DFT results

Hf2CN (P4/mmm)
functional: r2SCAN
remark: doubtful: it includes the strain energy of another functional's geometry
formation energy referenced to the Fm-3m phases of HfN and HfC: -74.74 meV atom⁻¹